{"compound": "CaIrO3-type NaZnF3", "system": "neutral point defect Va_F (site 1 of 2), 30 atoms per supercell", "method": "r2SCAN", "average outward displacement of the defect's nearest neighbors [Å]": -0.129, "greatest distance moved by any host atom [Å]": 0.138}
{"compound": "(010)-oriented NbCoGe surface", "space_group": "Pnma", "system": "d_slab = 3.7 Å", "method": "HSE06", "computed Eg [eV]": 0.0}
{"compound": "FeCr2S4", "space_group": "C2/m", "method": "r2SCAN-L", "D(E) averaged from about 0.2 eV below to about 0.2 eV above EF [states/eV per atom]": 0.625}
{"compound": "YHI2", "space_group": "R3m", "method": "HISS+SOC", "computed Eg [eV]": 3.8}
{"compound": "CsICl6", "space_group": "R-3m", "system": "(11-20) surface, 5.0 Å film", "method": "HSE06", "computed lowest direct band-gap energy E_dir [eV]": 3.090}
{"compound": "Ga2Se2Te", "space_group": "I4_1md", "system": "point defect Sb_Te, 1 in every 6 substituted", "method": "HISS", "computed largest energy gap near the Fermi level [eV]": 1.573, "computed E_gap (HOMO-LUMO) [eV]": 1.573, "total spin magnetic moment of the cell [μB]": 1, "largest local spin magnetic moment μ_spin [μB]": 0.390}
{"compound": "Pd6Ge2Sb", "space_group": "P31m", "system": "Pb substituting for Sb, 1 in 6", "method": "PET-OMat-S (machine-learned potential)", "substitution energy E_sub [eV]": 0.9}
{"compound": "BaSrTaNbO6", "space_group": "F-43m", "method": "r2SCAN", "ΔEf [eV per atom]": -3.2}